Calculated properties

Q: What does SevenNet-0+D3(BJ) (machine-learned potential) give for Ba3PbO4 (space group P4mm)?
A: The volume is 20.0 Å³/atom.

Task: estimate the rVV10 result for Pd2SeTe3 (space group P21).
Answer: volume 24.7 Å³/atom

Task: estimate the r²SCAN result for Ag2GaAl6 (space group C2/m).
Answer: volume 16.5 Å³/atom

Task: estimate the GGA-PBEsol result for BaCaAg2SeTeF2 (space group Imm2).
Answer: volume 21.1 Å³/atom

Task: estimate the HSE06 result for Sr3CaIr2Au2In8 (space group Cm).
Answer: volume 24.6 Å³/atom

Q: What does r²SCAN give for Y4Mn3Re3Ni2Si8 (space group I-42m)?
A: The volume is 16.3 Å³/atom.

Q: What does PET-MAD-S 1.6 (machine-learned potential) give for WRh2Al (space group P4/mmm)?
A: The volume is 13.9 Å³/atom.

Q: What does GGA-PBEsol give for RuGa2 (space group Fddd)?
A: The volume is 14.0 Å³/atom.

Task: estimate the optPBE-vdW result for Ta3NbRu4 (space group I4/mmm).
Answer: volume 16.1 Å³/atom

Q: What does GGA-PBEsol give for Ca2AuCu4As3 (space group P-4m2)?
A: The volume is 17.3 Å³/atom.

Q: What does r2SCAN+rVV10 give for Mg4RhAg3 (space group P4/mmm)?
A: The volume is 16.9 Å³/atom.

Task: estimate the MACE-MPA-0 (machine-learned potential) result for CoNi (space group R-3m).
Answer: volume 10.9 Å³/atom

Q: What does MACE-MPA-0 (machine-learned potential) give for Ac4CuAg3O4SeS3 (space group Cm)?
A: The volume is 20.3 Å³/atom.

Q: What does GGA-PBEsol give for Pb4SnS3Se2 (space group Cm)?
A: The volume is 26.4 Å³/atom.

Task: estimate the GGA-PBEsol result for FrGaSSe (space group P-1).
Answer: volume 32.6 Å³/atom

Task: estimate the r²SCAN result for Ti2Pt2GaSb (space group I-42d).
Answer: volume 18.8 Å³/atom